non-crystalline SiO$_2$-Al$_2$O$_3$-TiO$_2$-ZrO$_2$ (molar ratio 71.4:9.9:12.1:6.6); r²SCAN+rVV10 (remark: a learned potential made the glass); Cahill–Pohl κ$_{min}$ at room temperature 1.0 W/(m·K); Cahill minimum lattice thermal conductivity κ$_{min}$ at high temperature 1.1 W/(m·K); compressional wave velocity 5.50 km/s; shear wave speed 3.21 km/s